Computed values

We ran r2SCAN+U on SrSnVF6 (space group P-31c) and found that its nearest neighbours (V–F) is 2.09 Å, its nearest neighbours (Sn–F) is 2.41 Å and its nearest neighbours (Sr–F) is 2.43 Å.
We ran r2SCAN on LaCuGaAl2 (space group Imm2) and found that its nearest neighbours (Cu–Al) is 2.43 Å, its nearest neighbours (Cu–Ga) is 2.48 Å and its nearest neighbours (La–Al) is 3.20 Å.